DFT results

r2SCAN run on Sr2Ca6Ir (space group Fm-3m), (111) surface, 19.5 Å film finished: average nearest-neighbor distance = 3.036 Å, vertical distance between the film's topmost and bottommost nuclei = 16.40 Å, minimum atomic pair distance r_min = 2.731 Å
PBEsol run on intermetallic Hf2IrCo2, film, in (100) orientation,, ≈10-Å-thick layer with the outermost Co substituted by Ru, indices in the ordered crystal's lattice basis finished: average nearest-neighbor distance = 2.486 Å, separation of the outermost nuclei along the surface normal = 8.677 Å, nearest-neighbour separation between a substitutional atom and the host film = 2.453 Å
r2SCAN run on intermetallic Rh4NiZn (space group C2/m), (010) surface plane, 3.9 Å thick film finished: average nearest-neighbor distance = 2.505 Å, vertical distance between the film's topmost and bottommost nuclei = 2.458 Å, minimum atomic pair distance r_min = 2.457 Å
r2SCAN run on CaLaPdAu (space group F-43m), (110) surface, 10.2 Å film finished: average nearest-neighbor distance = 2.941 Å, vertical distance between the film's topmost and bottommost nuclei = 7.922 Å, minimum atomic pair distance r_min = 2.873 Å
r2SCAN run on Ag2SiTe3 (space group Cc), (010) surface, 13.3 Å film finished: average nearest-neighbor distance = 2.577 Å, vertical distance between the film's topmost and bottommost nuclei = 11.80 Å, minimum atomic pair distance r_min = 2.461 Å
r2SCAN run on magnesium nickel arsenide (MgNi4As2) (space group P4_2/mnm), (001) surface plane, 3.7 Å thick film finished: average nearest-neighbor distance = 2.312 Å, vertical distance between the film's topmost and bottommost nuclei = 2.433 Å, minimum atomic pair distance r_min = 2.262 Å
r2SCAN run on barium lanthanum oxide (Ba3LaO4) (space group C2/m), (010) surface plane, 7.5 Å thick film finished: average nearest-neighbor distance = 2.402 Å, vertical distance between the film's topmost and bottommost nuclei = 6.237 Å, minimum atomic pair distance r_min = 2.235 Å
r2SCAN run on copper cadmium indium selenide (Cu2CdIn2Se5) (space group Cm), (010) surface plane, 8.3 Å thick film finished: average nearest-neighbor distance = 2.456 Å, vertical distance between the film's topmost and bottommost nuclei = 7.006 Å, minimum atomic pair distance r_min = 2.349 Å
r2SCAN run on Rh5Al (space group Cmmm), (010) surface, 11.4 Å film finished: average nearest-neighbor distance = 2.639 Å, vertical distance between the film's topmost and bottommost nuclei = 9.367 Å, minimum atomic pair distance r_min = 2.614 Å
PBEsol run on CoPdNi2 (space group I-4m2), (100) surface, 3.6 Å film finished: average nearest-neighbor distance = 2.389 Å, vertical distance between the film's topmost and bottommost nuclei = 2.303 Å, minimum atomic pair distance r_min = 2.341 Å
HSE06 run on MgZn3SeTe3 (space group Cm), (010) surface plane, 8.5 Å thick film finished: average nearest-neighbor distance = 2.541 Å, vertical distance between the film's topmost and bottommost nuclei = 7.192 Å, minimum atomic pair distance r_min = 2.389 Å
HSE06 run on LaBrI2 (space group P2_1/m), (001) surface plane, 7.5 Å thick film finished: average nearest-neighbor distance = 3.197 Å, vertical distance between the film's topmost and bottommost nuclei = 6.338 Å, minimum atomic pair distance r_min = 3.087 Å
r2SCAN run on manganese chromium tantalum oxide (MnCr2TaO8) (space group Cmmm), (100) surface plane, 9.5 Å thick film (remark: not the ground state) finished: average nearest-neighbor distance = 1.883 Å, vertical distance between the film's topmost and bottommost nuclei = 8.780 Å, minimum atomic pair distance r_min = 1.783 Å
r2SCAN run on lanthanum bismuth nitride (La7Bi3N2) (space group Cmmm), (100) surface plane, 7.7 Å thick film finished: average nearest-neighbor distance = 2.725 Å, vertical distance between the film's topmost and bottommost nuclei = 5.607 Å, minimum atomic pair distance r_min = 2.283 Å
r2SCAN run on intermetallic MgRuNiGa (space group F-43m), (110) surface plane, 4.2 Å thick film finished: average nearest-neighbor distance = 2.542 Å, vertical distance between the film's topmost and bottommost nuclei = 3.184 Å, minimum atomic pair distance r_min = 2.498 Å
r2SCAN run on intermetallic Ti5In4Al (space group P4/mmm), (110) surface plane, 8.3 Å thick film finished: average nearest-neighbor distance = 2.866 Å, vertical distance between the film's topmost and bottommost nuclei = 6.678 Å, minimum atomic pair distance r_min = 2.725 Å